Calculated properties

Calculations on an O atom (bonded to 1 In and 2 Ga at 1.84 to 2.12 Å) in amorphous InGaZnO4 cooled from the melt at 270 K/ps (defect-free, melt-quenched sample 4) with LAK on r2SCAN geometries (remark: such values missed their lab check; a learned potential made the glass) yield a quadrupole coupling C_Q of ¹⁷O of 4.70 MHz.